{"compound": "hydroxylated monoclinic HfO2(-111), with 2.3 terminal OH and 2.3 bridging OH per nm²", "system": "reaction O-H* + O-Hf(NEt2)3* → (O)2Hf(NEt2)2* + HNEt2 (later ligand exchange; following O-H* + Hf(NEt2)4 → O-Hf(NEt2)3* + HNEt2; the grafted Hf is bonded to two O of the surface), 1.31 nm² cell", "method": "RPBE//r2SCAN+rVV10", "remark": "r2SCAN+rVV10 missed its lab check on barriers; a higher saddle may lie on the way; the path ends above the lowest product, and the step's own rise may be far lower", "overall barrier (largest rise from any state to a later one, desorption included) [eV]": 0.45}